With MACE-MPA-0 (machine-learned potential), we obtain for SnSi$_5$Ge$_6$ in Cm, #8 (+1% uniaxial strain along [010]) an atomic volume of 22.9 Å^3/atom.

With DFT (PBEsol), we obtain for PdCo$_3$ in Imm2, #44 (-1.2% biaxial strain in the (010) plane) a magnetic moment per atom of 1.36 μB/atom.

Calculations on In4PAs3 in Cmm2 with GFN1-xTB (tight binding) yield an elastic Debye temperature θ$_D$ of 188.1 K.

Calculations on Mn$_2$InAgO$_6$ in C2/c, #15 with r2SCAN meta-GGA yield a magnetic moment per atom of 0.00 μB/atom.

With vdW-DF-C09, we obtain for open-framework silicon (Si24) (-3.6% uniaxial strain along [010], other dimensions held) (remark: doubtful: the gap is so narrow that the bands may be inverted) a hole eff. mass (directional harmonic avg.) of 0.292 m0. As measured, unstrained Si (Fd-3m) has a hole mass of 0.49 m_e (300 K).

With DFT (PBE), we obtain for PdCo$_2$Fe in P4mm, #99 (+3.6% biaxial strain in the (110) plane) a length of lattice vector a of 2.624 Å, a length of lattice vector c of 7.375 Å, a crystallographic density D$_x$ of 9.189 g/cm3, an average nearest-neighbor distance ⟨d$_{NN}$⟩ of 2.484 Å, a minimum distance from Fe to its nearest neighbors of 2.508 Å and a distance from Fe to its farthest first-shell neighbor of 2.783 Å.

Calculations on InBiPbTe$_4$ in I$\bar{4}$m2, #119 with r2SCAN meta-GGA yield an atomic volume of 35.5 Å^3/atom.

With r2SCAN+rVV10, we obtain for a freestanding sheet of titanium trichloride an electron affinity of 5.10 eV.

With DFT (PBE), we obtain for Sn$_6$GeSi$_9$ in R3m, #160 (-1% uniaxial strain along [11-20]) an atomic volume of 25.9 Å^3/atom.

With DFT (PBEsol), we obtain for AlSc$_5$N$_6$ in P4/mmm, #123 a crystallographic density D$_x$ of 4.306 g/cm3, an average nearest-neighbor distance ⟨d$_{NN}$⟩ of 2.149 Å, a length of lattice vector a of 3.134 Å, a length of lattice vector c of 13.19 Å and a mean bond length between the Al site and its 6 nearest neighbours of 2.165 Å.

With HSE06 hybrid DFT, we obtain for SnSb$_2$Te$_4$ in R$\bar{3}$m, #166 a theoretical lowest direct band-gap energy E$_{dir}$ of 0.287 eV.

With SevenNet-0 (machine-learned potential), we obtain for LuY$_3$La$_2$O$_9$ in Cm, #8 (-3% biaxial strain in the (100) plane, other dimensions held) an energy relative to the unstrained structure of 29.31 meV/atom and a ⟨σ$_∥$⟩ (tension positive) of -11.27 GPa.

Calculations on A-type lutetium oxide with DFT (PBEsol) yield a theoretical lowest direct band-gap energy E$_{dir}$ of 3.764 eV. When Lu2O3 (Ia-3) is measured, the band gap is 5.5 eV.

With rev-vdW-DF2, we obtain for Sn$_4$S$_3$Se$_4$Te in P3m1, #156 (-1.5% uniaxial strain along [0001]) an electronic DOS in a window of about ±0.4 eV centered on the Fermi energy of 0.189 states/eV per atom, an energy relative to the unstrained structure of 0.544 meV/atom and a uniaxial stress σ (positive in tension) of -0.431 GPa.

With rVV10, we obtain for Ge$_3$Si in P$\bar{4}$m2, #115 (-2% biaxial strain in the (100) plane) a frequency of the lowest Γ-point optical mode (negative values denote imaginary frequencies) of 80.29 cm⁻¹.

Calculations on 4H-zinc sulfide in P6$_3$mc, #186 with DFT (PBE) yield a length of lattice vector a of 3.848 Å, a length of lattice vector c of 12.60 Å, a crystallographic density D$_x$ of 4.006 g/cm3, an average nearest-neighbor distance ⟨d$_{NN}$⟩ of 2.358 Å, a minimum distance from Zn to its nearest neighbors of 2.357 Å and a distance from Zn to its farthest first-shell neighbor of 2.362 Å. As measured, it has a = 3.82, c = 12.48 Å (4H). As measured, ZnS (wurtzite, P63mc) has a density of 4 g/cm³ (specific gravity).

With DFT (PBEsol), we obtain for silver metagermanate in Pmmn, #59 an atomic volume of 13.5 Å^3/atom.

Calculations on Sn$_2$SeTe in P4/mmm, #123 (on the lattice of Ge2SeTe) with DFT (PBEsol) yield an electronic DOS in a window of about ±0.2 eV centered on the Fermi energy of 0.129 states/eV per atom.

Calculations on Ti3Co3Ge2Si in P-6 with MACE-MPA-0 (machine-learned potential) yield a frequency of the lowest Γ-point optical mode (negative values denote imaginary frequencies) of 83.85 cm⁻¹.

Calculations on Al2PAs in P3m1 (-2.4% uniaxial strain along [0001]) with DFT (PBEsol) yield a low-frequency dielectric constant of 11.1.

Calculations on Mg2STe in P3m1 with GLLB-SC yield a theoretical electronic band gap of 3.48 eV.

With PBE+U, we obtain for CoCdF$_4$ in Cmmm, #65 (remark: doubtful) a hole eff. mass (directional harmonic avg.) of 8.280 m0.

Calculations on a freestanding sheet of hafnium disulfide (+2% uniaxial strain along a shortest lattice vector) with PET-OMat-S (machine-learned potential) yield an energy relative to the unstrained structure of 3.328 meV/atom and a uniaxial stress as force per unit width (positive for tension) of 1.368 N/m.

With PBE+D3(BJ), we obtain for Al3B3N4As2 in P3m1 (on the lattice of Al3B3N4P2) an average nearest-neighbor distance ⟨d$_{NN}$⟩ of 1.868 Å and a mean bond length between the As site and its 3 nearest neighbours of 2.346 Å.

With PBE+D3(BJ), we obtain for Sn5S8Se2 in P-3m1 an atomic volume of 23.1 Å^3/atom.

Calculations on a freestanding sheet of GaSbSe$_3$ with DFT (PBEsol) (remark: doubtful) yield a valence band maximum below the vacuum level of 4.97 eV.

Calculations on rock-salt ScN in Fm-3m (+3.6% biaxial strain in the (001) plane, other dimensions held) with PET-OMat-S+D3(BJ) (machine-learned potential) yield an energy relative to the unstrained structure of 41.11 meV/atom and a ⟨σ$_∥$⟩ (tension positive) of 14.77 GPa.

With PBE0, we obtain for Ge5Si3 in P3m1 a theoretical electronic band gap of 1.55 eV.

Calculations on a freestanding sheet of Sn$_2$HfS$_6$ with PET-OMAD-S (machine-learned potential) yield a formation energy from the elements of -0.79 eV per atom.

Calculations on Ti$_2$NbHf$_2$C$_5$ in R3m, #160 (-1.5% biaxial strain in the (0001) plane) with DFT (PBE) yield a length of lattice vector a of 3.135 Å, a length of lattice vector c of 39.14 Å, a crystallographic density D$_x$ of 9.056 g/cm3, an average nearest-neighbor distance ⟨d$_{NN}$⟩ of 2.212 Å, a minimum distance from C to its nearest neighbors of 2.184 Å and a distance from C to its farthest first-shell neighbor of 2.290 Å.

Calculations on WHfN$_2$ in P$\bar{6}$m2, #187 with SevenNet-l3i5 (machine-learned potential) (remark: doubtful: it relaxed to a cell whose proportions differ from the given one's by over 8%) yield an atomic volume of 11.0 Å^3/atom.

Calculations on cesium antimonide in Fm$\bar{3}$m, #225 (at 2 GPa) with PET-OMat-S+D3(BJ) (machine-learned potential) yield an atomic volume of 42.0 Å^3/atom.